Simulation summary

With r2SCAN, we obtain for the (10-10) surface of alpha-Hf (top layer Hf, then Hf) a vacuum work function of 3.9 eV. As measured, Hf (P63/mmc) has a work function of 3.62 eV.